Calculations on Ta5VC3 (P3m1) with r2SCAN+D3(BJ)-ATM yield an energy of formation of -0.68 eV/atom. Calculations on TaNbZn (P4/nmm) with HSE06 hybrid DFT yield a density of states within about 0.2 eV of the Fermi level of 0.789 states/eV per atom.